Calculated properties

Crystal, Space group, Case, Theory, Remark, Result
V₃LiO₈(100) slab, #11, -, "G₀W₀@r2SCAN, with the vacuum from r2SCAN", -, IP (G0W0) 7.97 eV; electron affinity from one-shot GW 4.97 eV
MgTm₂CS₂(011̄2) slab, #164, against: TiO2, band alignment in G0W0 (on r2SCAN's bands), 4f levels left out, "IP (G0W0) 4.80 eV; electron affinity from one-shot GW 3.43 eV; one-shot GW hole barrier ΔE_v from TiO₂ (rutile) -3.36 eV; G0W0 quasiparticle barrier height min(Φ_e, Φ_h) from TiO₂ (rutile) -3.36 eV"
TlGa5O8F2, C2/m, (001) surface, band alignment in G0W0 (on r2SCAN's bands), -, IP (G0W0) 11.02 eV; G0W0 electron affinity of the most stable surface 8.33 eV
Al₂MgTe₄(100) slab, #82, against: water, band alignment in G0W0 (on r2SCAN's bands), about 0.4 eV less on a face of like energy, "IP (G0W0) 7.39 eV; electron affinity from one-shot GW 3.85 eV; hole driving force for water oxidation (G0W0, pH 7) 2.14 eV"
BiTeO₃I(100) slab, #14, -, band alignment in G0W0 (on r2SCAN's bands), -, IP (G0W0) 7.56 eV; G0W0 electron affinity of the most stable surface 3.61 eV
Na₂Cs₃GeAs₃(001) slab, #12, -, band alignment in G0W0 (on r2SCAN's bands), -, IP (G0W0) 2.55 eV; G0W0 electron affinity of the most stable surface 0.83 eV
InS(0001) slab, #187, -, band alignment in G0W0 (on r2SCAN's bands), -, IP (G0W0) 6.76 eV; G0W0 electron affinity of the most stable surface 5.00 eV
AlGa₂Ge₃As₃O₁₈(0001) slab, #149, -, band alignment in G0W0 (on r2SCAN's bands), -, IP (G0W0) 11.08 eV; G0W0 electron affinity of the most stable surface 6.20 eV
NdSr₂N₂Cl(011̄2) slab, #164, -, band alignment in G0W0 (on r2SCAN's bands), 4f levels left out, IP (G0W0) 3.72 eV; G0W0 electron affinity of the most stable surface 1.48 eV
Ga₂Cs₃AsSe₃(101) slab, #62, -, band alignment in G0W0 (on r2SCAN's bands), about 0.5 eV more on a face of like energy, IP (G0W0) 3.78 eV; G0W0 electron affinity of the most stable surface 0.93 eV
MoW₃Sn₄Ti₆O₃₂(001) slab, #1, -, "G₀W₀@r2SCAN, with the vacuum from r2SCAN", from the mean of two unlike faces, IP (G0W0) 9.86 eV; electron affinity from one-shot GW 6.54 eV
LuRb₃H₆(101) slab, #14, -, "G₀W₀@r2SCAN, with the vacuum from r2SCAN", -, IP (G0W0) 5.86 eV; electron affinity from one-shot GW -0.01 eV
CsSi₃BP₄(001) slab, #11, -, band alignment in G0W0 (on r2SCAN's bands), -, IP (G0W0) 2.32 eV; G0W0 electron affinity of the most stable surface -0.19 eV
MoNb₂TiO₁₀(001) slab, #4, -, band alignment in G0W0 (on r2SCAN's bands), -, IP (G0W0) 9.19 eV; G0W0 electron affinity of the most stable surface 6.08 eV
TiPbO₄(010) slab, #13, -, band alignment in G0W0 (on r2SCAN's bands), about 0.4 eV more on a face of like energy, IP (G0W0) 7.89 eV; G0W0 electron affinity of the most stable surface 4.92 eV
TlF₂(101̄0) slab, #186, -, "G₀W₀@r2SCAN, with the vacuum from r2SCAN", about 0.7 eV less on a face of like energy; the crystal distorts in a learned potential, IP (G0W0) 8.35 eV; electron affinity from one-shot GW 4.69 eV
GaAl3N4, Cm, (10-1) surface, band alignment in G0W0 (on r2SCAN's bands), -, IP (G0W0) 7.42 eV; G0W0 electron affinity of the most stable surface 1.88 eV
PrLuO3, Pnma, "(100) surface, against: Si", band alignment in G0W0 (on r2SCAN's bands), 4f levels left out, IP (G0W0) 7.14 eV; electron affinity from one-shot GW 0.29 eV; G0W0 electron injection barrier from Si at the most stable facet 4.33 eV; G0W0 hole injection barrier from silicon at the most stable surface 1.20 eV; lowest carrier injection barrier from silicon in single-shot GW 1.20 eV
AlBa₃O₃NH₂(101) slab, #64, -, band alignment in G0W0 (on r2SCAN's bands), -, IP (G0W0) 3.86 eV; electron affinity from one-shot GW -1.31 eV
NbAlF₈(001) slab, #2, -, band alignment in G0W0 (on r2SCAN's bands), -, IP (G0W0) 12.97 eV; G0W0 electron affinity of the most stable surface 3.00 eV
InHF₂(100) slab, #62, -, band alignment in G0W0 (on r2SCAN's bands), -, IP (G0W0) 9.12 eV; G0W0 electron affinity of the most stable surface 4.41 eV
AlP(001) slab, #129, -, band alignment in G0W0 (on r2SCAN's bands), -, IP (G0W0) 6.67 eV; G0W0 electron affinity of the most stable surface 5.03 eV
ZnPb₂CaTe₂O₁₂(0001) slab, #147, -, band alignment in G0W0 (on r2SCAN's bands), -, IP (G0W0) 9.56 eV; G0W0 electron affinity of the most stable surface 6.47 eV
MgTm₄C₂S₂Br₂(0001) slab, #164, against: TiO2, band alignment in G0W0 (on r2SCAN's bands), 4f levels left out, "IP (G0W0) 6.38 eV; electron affinity from one-shot GW 4.76 eV; one-shot GW hole barrier ΔE_v from TiO₂ (rutile) -1.78 eV; G0W0 quasiparticle barrier height min(Φ_e, Φ_h) from TiO₂ (rutile) -1.78 eV"